Crystal	Symmetry	Theory	Mean electron mass [m_e]
LaFI2	P63/mmc	OFR2	1.40